DFT results

We ran r²SCAN on cubic In₄Ni (Im3̄m) and found that its reflectance (450 nm) is 67 %, its reflectance (550 nm) is 64 %, its reflectance (633 nm) is 71 % and its reflectance (650 nm) is 73 %.
When monoclinic Bi₂AgBa₂ (C2/m) is calculated with r2SCAN+rVV10, the reflectance (450 nm) is 41 %, the reflectance (550 nm) is 45 %, the reflectance (633 nm) is 46 % and the reflectance (650 nm) is 45 %.
When orthorhombic Ga₄Mg₄Sr₃ (Immm) is calculated with r²SCAN, the reflectance (450 nm) is 63 %, the reflectance (550 nm) is 63 %, the reflectance (633 nm) is 55 % and the reflectance (650 nm) is 54 %.
We ran r²SCAN on ScAl2Si (I4/mmm) and found that its reflectance (450 nm) is 63 %, its reflectance (550 nm) is 60 %, its reflectance (633 nm) is 58 % and its reflectance (650 nm) is 58 %.